{"formula": "Co5Se8", "sg": "I-4m2", "case": "neutral antisite Se on the Co sublattice (4-fold site), Se-rich environment, 26 atoms per supercell", "xc": "PET-OMat-S (machine-learned potential)", "E_form [eV]": 0.70}
{"formula": "CsRb4I5", "sg": "Immm", "xc": "PBEsol", "remark": "without LO-TO splitting", "highest Γ-point phonon frequency [cm⁻¹]": 85}